DFT results

Within r2SCAN+rVV10, the band of the O-H stretch of hydrogen-bonded OH bonded to Si (the lower in wavenumber of 2 such; one mode per cell) at the reacting site after the step (O)2Hf(NEtMe)2* + H2O → (O)2Hf(NEtMe)(OH)* + HNEtMe (earlier: Hf(NEtMe)4 binds at O-H and loses NEtMe as HNEtMe, then the grafted group loses NEtMe as HNEtMe to another O-H) on OH-terminated amorphous SiO2 (4.1 OH nm⁻²) (1.5 nm² per periodic cell) (remark: such values missed their lab check in r2SCAN+rVV10; one small patch, and a learned potential made the glass; the product may have lower forms; rough for a hydrogen-bonded group) is found to have a ν_anh (Morse estimate) of 3057 cm⁻¹.